Calculated properties

At the PBEsol level, Ga2Co2Y in P4/nmm shows a density of states within about 0.2 eV of the Fermi level of 0.681 states/eV per atom, a shear modulus (Hill average) of 38.62 GPa, a Young's modulus (Hill average) of 105.5 GPa, an elastic constant C11 of 184.9 GPa, an elastic constant C12 of 85.17 GPa and an elastic constant C13 of 116.8 GPa.

At the r2SCAN level, CdScAl2 in I4/mmm shows a density of states within about 0.4 eV of the Fermi level of 0.493 states/eV per atom.